DFT results

compound; symmetry; theory; remark; result
LaB6(111)/NiSb(10-10) interface; -; r2SCAN+rVV10; -; "work of separation 0.860 J/m²; shortest distance across 2.31 Å; contact potential -0.896 eV"
interface between TiGe2 and BAs(001); -; r2SCAN with HSE06 band edges; "this method failed a lab check: a barrier's change between two contacts on one III–V crystal; this method failed a lab check: a barrier's change between two nitrides or other such compounds on Si or Ge"; "electron barrier 1.17 eV; hole barrier 0.595 eV"
TaN(10-10) (P-62m)/BaF2(111) interface; -; r2SCAN+rVV10; this method failed a lab check: work of separation; work of separation 1.28 J/m²
Be5Zn7P8; P-4m2; r2SCAN; -; bulk modulus 87 GPa